Simulation summary

When the reaction O-H* + SiH3Me → O-SiH2Me* + H2 (first ligand exchange) on amorphous SiO2 with 4.1 OH per nm² (1.45 nm² cell) is calculated with HSE06-D3(BJ)//r2SCAN+rVV10 with a CCSD(T) cluster correction (remark: not checked against measurements; one patch of a glass that a learned potential made), the initial-state adsorption energy ΔE_ads (negative if energetically favourable) is -0.56 eV, the energy of reaction ΔEr (reactants and products both separated) is -1.16 eV, the energy of reaction with all products still adsorbed, relative to the isolated reactants is -1.21 eV and the ΔE_des (gaseous product) is 0.05 eV.

We ran r2SCAN+rVV10 on the reaction Ge2H6(g) + H* → GeH3* + GeH4(g) (exchange with a surface group; the molecule's Ge atom gives one of its own H atoms to the leaving group, and takes the surface's) at a surface Si atom that is rebonded to a step on H-terminated Si(001)-(2×1) with rebonded SB steps (4.73 nm² cell) (remark: not checked against measurements) and found that its binding energy before reaction (negative if bound) is -0.37 eV, its E_rxn (separated products vs. separated reactants) is -0.14 eV, its E(adsorbed products) − E(separated reactants), before desorption is -0.36 eV and its energy required to desorb the gaseous product is 0.22 eV.

We ran HSE06-D3(BJ)//r2SCAN+rVV10 with a ωB97M-V cluster correction on the reaction SiHCl3(g) → SiHCl2* + Cl* (dissociative adsorption) at the two atoms of one dimer (bare Si and bare Si) on Si(001) 2×1 surface, H-terminated away from the reaction site, with one Ge atom in the nearest top-layer site of the same kind not bonded to the reaction site (2.36 nm² cell) (remark: not checked against measurements) and found that its binding energy before reaction (negative if bound) is -0.50 eV and its reaction energy ΔE, separated reactants → product is -2.54 eV.

When the reaction SiH4(g) → SiH3* + H* (dissociative adsorption) at the two atoms of one dimer (bare Ge and bare Ge) on biaxially strained (−1.5%) clean Ge(001)-(2×1) (2.48 nm² cell) is calculated with rev-vdW-DF2//r2SCAN+rVV10 (remark: not checked against measurements), the binding energy before reaction (negative if bound) is -0.27 eV and the reaction energy ΔE, separated reactants → product is -1.10 eV.

We ran HSE06-D3(BJ)//r2SCAN+rVV10 on the etch step (*N)2(*NH)Si(NH2) + HF(g) → (*N)2(*NH)SiF + NH3(g) (HF replacing NH2, with a neighbouring group of the surface as the proton's relay) on non-crystalline Si3N4 with surface concentrations [NH2] = 4.3 nm⁻² and [NH] = 4.3 nm⁻² (at the Si that starts bonded to N at 1.71, N at 1.71, N at 1.81 and N at 1.85 Å, whose 1.71 Å bond breaks, 1.16 nm² cell) (remark: not checked against measurements; one patch of a glass that a learned potential made; one site of one small amorphous model; the surface is metastable, as it has a lower form) and found that its binding energy of the reactant to the surface (negative if bound) is -0.55 eV.